With r2SCAN+D3(BJ), we obtain for tellurium-site chlorine in Ga2TeSe in P-6m2 (1-in-8 replacement) an a of 3.914 Å, a unit cell dimension c of 16.43 Å, an average nearest-neighbor distance at the 3-coordinate dopant site of 2.569 Å and a ΔV/V (per-atom volumes) of -0.717 %.
Calculations on NbNi in P4/mmm with DFT (r2SCAN) yield an a of 2.715 Å, a unit cell dimension c of 3.805 Å, a ρ_calc of 8.976 g/cm³, an average nearest-neighbor distance of 2.703 Å and a minimum nearest-neighbour distance of 2.703 Å.
With DFT (r2SCAN), we obtain for molybdenum-site indium (site 2 of 2) in Mo2Si5C7 in R3m (dopant: In, 25%) an a of 3.127 Å, a unit cell dimension c of 55.78 Å, an average nearest-neighbor distance at the 4-coordinate dopant site of 2.198 Å and a ΔV/V (per-atom volumes) of 2.034 %.
Calculations on PuRhGa in P31m with DFT-PBEsol (remark: not the ground state) yield an a of 6.945 Å and a unit cell dimension c of 3.932 Å.